DFT results

Q: What does DFT (LDA) give for InScTe2 [P-3m1, #164]?
A: The density of states within about 0.2 eV of the Fermi level is 0.183 states/eV per atom and the mean Fermi velocity is 5.832 10⁵ m/s.

Q: What does TM give for Ge5Si7C4 [Pm] (at 20 GPa)?
A: The computed band gap is 0.00 eV.

Q: What does PET-OMat-S (machine-learned potential) give for TiZnCu2S2Se2 [P1, #1]?
A: The lowest optical phonon at the zone centre (negative if imaginary) is 62.14 cm⁻¹.

Q: What does DFT (PBEsol) give for Cu5NiMo [Cm, #8]?
A: The volume is 11.8 Å³ per atom.

Task: estimate the hybrid DFT (HSE06) result for Nb3CoBi [P21/m].
Answer: formation energy 0.12 eV per atom

Q: What does optB86b-vdW give for C9H5F3MoO3 [P1] (at 4 GPa) (remark: doubtful)?
A: The hole mass (harmonic mean over directions) is 5.865 m_e.

Task: estimate the DFT (PBEsol) result for CrN [I4/mmm, #139] (-3% axial strain in the [100] direction).
Answer: computed band gap 0.00 eV

Task: estimate the DFT (r2SCAN) result for Bi2SbS4 [Imma, #74] (-1% axial strain in the [100] direction).
Answer: lattice constant a 7.837 Å, lattice constant b 11.15 Å, lattice constant c 8.511 Å, density 5.967 g/cm³, mean distance to the nearest neighbour 2.806 Å and shortest distance from Bi to its first shell of neighbours 2.789 Å